- AlCoF₆ (#148): DFT-PBEsol electronic DOS in a window of about ±0.2 eV centered on the Fermi energy 0.775 states/eV per atom, spin polarization P close to the Fermi level -100 %, G$_{Hill}$ 45.45 GPa, polycrystalline Young's modulus (Hill) 93.41 GPa, elastic stiffness coefficient c$_{11}$ 81.67 GPa, elastic stiffness coefficient c$_{12}$ -26.90 GPa
- intermetallic BaAu$_2$InSn (#119): DFT (LDA) electronic DOS in a window of about ±0.2 eV centered on the Fermi energy 0.473 states/eV per atom
- intermetallic YAu$_2$ (#139): r2SCAN+SOC electronic DOS in a window of about ±0.2 eV centered on the Fermi energy 0.353 states/eV per atom, Fermi velocity averaged over the Fermi surface 6.558 10⁵ m/s
- V4W5 (C2/m), (010) surface, 8.6 Å film: DFT-PBEsol electronic DOS in a window of about ±0.2 eV centered on the Fermi energy 0.911 states/eV per atom
- CrB$_4$ (chromium boride) (#58): DFT-PBEsol electronic DOS in a window of about ±0.2 eV centered on the Fermi energy 0.084 states/eV per atom
- (101)-oriented intermetallic Y$_5$Ru$_4$Ga surface (#123), 13.3 Å film: DFT-PBEsol (remark: doubtful) electronic DOS in a window of about ±0.2 eV centered on the Fermi energy 0.670 states/eV per atom
- (001)-oriented intermetallic BaY$_3$Ru surface (#51), 19.9 Å film: BEEF-vdW electronic DOS in a window of about ±0.2 eV centered on the Fermi energy 1.123 states/eV per atom
- (100)-oriented TiNb$_3$C$_2$N$_2$ surface (#139), 10.9 Å film: DFT (LDA) electronic DOS in a window of about ±0.2 eV centered on the Fermi energy 0.426 states/eV per atom